* ordered BeTe0.75Se0.25 (Amm2), +2% equibiaxial strain in (010): DFT-LDA calculated direct band gap 2.011 eV